Q: What does r²SCAN give for HfZn2 (space group P-62m, no. 189)?
A: The small-sphere absorption in water over the 400–700 nm range is 13 μm²/μm³ and the small-sphere absorption in water over the 700–1350 nm range is 3.9 μm²/μm³.

Q: What does r²SCAN give for IrPtSi2 (space group Pmc21, no. 26)?
A: The small-sphere absorption in water over the 400–700 nm range is 7.8 μm²/μm³ and the small-sphere absorption in water over the 700–1350 nm range is 5.7 μm²/μm³.

Q: What does r²SCAN give for CoCuGe4Y2 (space group Amm2, no. 38)?
A: The small-sphere absorption in water over the 400–700 nm range is 14 μm²/μm³ and the small-sphere absorption in water over the 700–1350 nm range is 5.6 μm²/μm³.

Task: estimate the r²SCAN result for CaMg2Pd2Sn2 (space group R-3m, no. 166).
Answer: small-sphere absorption in water over the 400–700 nm range 28 μm²/μm³ and small-sphere absorption in water over the 700–1350 nm range 5.8 μm²/μm³

Task: estimate the r²SCAN result for Nb2TaTi (space group P4/mmm, no. 123).
Answer: small-sphere absorption in water over the 400–700 nm range 16 μm²/μm³ and small-sphere absorption in water over the 700–1350 nm range 4.1 μm²/μm³

Q: What does r²SCAN give for Ca3Ga4Pt2 (space group C2/m, no. 12)?
A: The small-sphere absorption in water over the 400–700 nm range is 21 μm²/μm³ and the small-sphere absorption in water over the 700–1350 nm range is 6.7 μm²/μm³.

Q: What does r²SCAN give for MoCu5 (space group P4/mmm)?
A: The small-sphere absorption in water over the 400–700 nm range is 16 μm²/μm³ and the small-sphere absorption in water over the 700–1350 nm range is 3.5 μm²/μm³.

Q: What does r²SCAN give for MnPt2 (space group Cmcm, no. 63)?
A: The small-sphere absorption in water over the 400–700 nm range is 11 μm²/μm³ and the small-sphere absorption in water over the 700–1350 nm range is 3.8 μm²/μm³.

Task: estimate the r2SCAN+rVV10 result for BiSn4Te2Se (space group P2/m).
Answer: small-sphere absorption in water over the 400–700 nm range 8.5 μm²/μm³ and small-sphere absorption in water over the 700–1350 nm range 1.9 μm²/μm³

Q: What does r²SCAN give for SrN2 (space group I4/mmm)?
A: The small-sphere absorption in water over the 400–700 nm range is 50 μm²/μm³ and the small-sphere absorption in water over the 700–1350 nm range is 4.8 μm²/μm³.

Task: estimate the r2SCAN+U result for BiO4Pu (space group I41/amd, no. 141).
Answer: small-sphere absorption in water over the 400–700 nm range 10 μm²/μm³ and small-sphere absorption in water over the 700–1350 nm range 12 μm²/μm³

Task: estimate the r²SCAN result for NiRh2W (space group Pmmn, no. 59).
Answer: small-sphere absorption in water over the 400–700 nm range 6.4 μm²/μm³ and small-sphere absorption in water over the 700–1350 nm range 3.1 μm²/μm³

Q: What does r²SCAN give for In3Mg4Ni2 (space group C2/m, no. 12)?
A: The small-sphere absorption in water over the 400–700 nm range is 12 μm²/μm³ and the small-sphere absorption in water over the 700–1350 nm range is 4.9 μm²/μm³.

Task: estimate the r²SCAN result for RhScSi2 (space group Pnma, no. 62).
Answer: small-sphere absorption in water over the 400–700 nm range 9.2 μm²/μm³ and small-sphere absorption in water over the 700–1350 nm range 3.7 μm²/μm³

Task: estimate the r²SCAN result for Al2Mg3Zn4 (space group C2/m, no. 12).
Answer: small-sphere absorption in water over the 400–700 nm range 7.1 μm²/μm³ and small-sphere absorption in water over the 700–1350 nm range 2.7 μm²/μm³

Q: What does r²SCAN give for CuSnV2 (space group P4/mmm, no. 123)?
A: The small-sphere absorption in water over the 400–700 nm range is 11 μm²/μm³ and the small-sphere absorption in water over the 700–1350 nm range is 4.7 μm²/μm³.

Q: What does r²SCAN give for Hf4BCS2 (space group P2/m)?
A: The small-sphere absorption in water over the 400–700 nm range is 17 μm²/μm³ and the small-sphere absorption in water over the 700–1350 nm range is 7.7 μm²/μm³.

Q: What does r²SCAN give for α-Be17Ti2?
A: The small-sphere absorption in water over the 400–700 nm range is 16 μm²/μm³ and the small-sphere absorption in water over the 700–1350 nm range is 5.6 μm²/μm³.

Task: estimate the r2SCAN+rVV10 result for PdSbSe4 (space group C2/m, no. 12).
Answer: small-sphere absorption in water over the 400–700 nm range 13 μm²/μm³ and small-sphere absorption in water over the 700–1350 nm range 4.8 μm²/μm³

Task: estimate the r²SCAN result for RhZr (space group Cmcm, no. 63).
Answer: small-sphere absorption in water over the 400–700 nm range 13 μm²/μm³ and small-sphere absorption in water over the 700–1350 nm range 4.6 μm²/μm³

Task: estimate the r²SCAN result for Ba3Pt8Au (space group R3m).
Answer: small-sphere absorption in water over the 400–700 nm range 15 μm²/μm³ and small-sphere absorption in water over the 700–1350 nm range 5.9 μm²/μm³

Q: What does r²SCAN give for AgAu10Ba (space group Pmmm, no. 47)?
A: The small-sphere absorption in water over the 400–700 nm range is 24 μm²/μm³ and the small-sphere absorption in water over the 700–1350 nm range is 6.9 μm²/μm³.

Task: estimate the r2SCAN+rVV10 result for PS2Zr2 (space group R-3m, no. 166).
Answer: small-sphere absorption in water over the 400–700 nm range 14 μm²/μm³ and small-sphere absorption in water over the 700–1350 nm range 7.1 μm²/μm³

Q: What does r²SCAN give for Ag4Ge3MgSr2 (space group P-4m2, no. 115)?
A: The small-sphere absorption in water over the 400–700 nm range is 26 μm²/μm³ and the small-sphere absorption in water over the 700–1350 nm range is 6.9 μm²/μm³.

Task: estimate the r²SCAN result for Bi6Pd5 (space group Immm, no. 71).
Answer: small-sphere absorption in water over the 400–700 nm range 17 μm²/μm³ and small-sphere absorption in water over the 700–1350 nm range 4.3 μm²/μm³

Q: What does r²SCAN give for GeHfNi (space group Pnma, no. 62)?
A: The small-sphere absorption in water over the 400–700 nm range is 13 μm²/μm³ and the small-sphere absorption in water over the 700–1350 nm range is 3.9 μm²/μm³.

Q: What does r²SCAN give for Rh5Sc6Si (space group Cmmm, no. 65)?
A: The small-sphere absorption in water over the 400–700 nm range is 21 μm²/μm³ and the small-sphere absorption in water over the 700–1350 nm range is 5.3 μm²/μm³.

Q: What does r²SCAN give for InNiTb (space group P-62m, no. 189)?
A: The small-sphere absorption in water over the 400–700 nm range is 15 μm²/μm³ and the small-sphere absorption in water over the 700–1350 nm range is 6.2 μm²/μm³.

Task: estimate the r²SCAN result for Al3Cu7Y2 (space group P2/m, no. 10).
Answer: small-sphere absorption in water over the 400–700 nm range 25 μm²/μm³ and small-sphere absorption in water over the 700–1350 nm range 4.7 μm²/μm³

Q: What does r²SCAN give for Ag8In3Sr3 (space group Immm, no. 71)?
A: The small-sphere absorption in water over the 400–700 nm range is 25 μm²/μm³ and the small-sphere absorption in water over the 700–1350 nm range is 3.2 μm²/μm³.

Task: estimate the r²SCAN result for Ba2CuIO6 (space group I4/mmm, no. 139).
Answer: small-sphere absorption in water over the 400–700 nm range 16 μm²/μm³ and small-sphere absorption in water over the 700–1350 nm range 7.6 μm²/μm³

Task: estimate the r²SCAN result for Ni3Pd2W (space group Cmmm, no. 65).
Answer: small-sphere absorption in water over the 400–700 nm range 8.3 μm²/μm³ and small-sphere absorption in water over the 700–1350 nm range 2.6 μm²/μm³